Computed values

tetragonal Mg3ZnSe2S2 (P4/mmm) by PBEsol (remark: doubtful: the cell and its end members may not have kept one structure) → alloy formation enthalpy from the Pm-3m parent compounds Mg3ZnS4 and Mg3ZnSe4 13.71 meV per atom